DFT results

We ran PBEsol on monoclinic CaO2 [C2/c, no. 15] (+3% axial strain along [010] at fixed cross-section) and found that its frequency of the lowest Γ-point optical mode (negative values denote imaginary frequencies) is 160.5 1/cm, its relative permittivity ε_r (electronic contribution, averaged over directions) is 3.452 and its polarization-averaged long-wavelength refractive index is 1.858. Measurements on unstrained CaO2 (tetragonal, I4/mmm) find a refractive index of 1.895 (at 589 nm).